Compound, Space group, Case, Theory, Remark, IP [eV]
(100) Mg2C3 surface, C2/m, slab thickness = 9.3 Å, HSE06, -, 4.47
(010) Cd4HgS3Se2 surface, R3m, slab thickness = 8.4 Å, PBEsol, -, 5.78
CuC4N2H4Cl2, C2/m, "sheet, 1 layer", rVV10, -, 5.71
(100) Cd2HgTe3 surface, Pmn21, slab thickness = 4.6 Å, PBEsol, -, 5.24
(10-10) wurtzite BP surface, -, slab thickness = 11.0 Å, HSE06@PBE, -, 5.41
(010) FeSbSe surface, P21/c, slab thickness = 12.1 Å, v2-sregTM, -, 4.74
(001) Ti2IrO5 surface, C2/m, slab thickness = 9.7 Å, r2SCAN, -, 4.33
CaSb2F12, -, "neutral V_F (site 5 of 6) in a sheet, cell size N_atoms = 30", HSE06, doubtful, 8.71